DFT results

formula, system, method, remark, "core-level Ir 4f7/2 binding energy (from the Fermi level, calibrated to one measured line) [eV]", core-level Ir 4f7/2 binding-energy shift (relative to the substrate's own line) [eV]
bare Ir(111), "surface Ir atom (bonded to 9 Ir, and to I of the adsorbate; level with the adsorbate-free surface's top heavy atom; one of 5 alike) beside intact adsorbed TiI4, coverage 0.98 per nm²", PBEsol ΔSCF on r²SCAN+rVV10 geometries, "its lab check passed, but had no case like this; partly dissociated, with a bond stretched by over 18%; at best metastable, as a reacted form is lower", 60.48, -0.32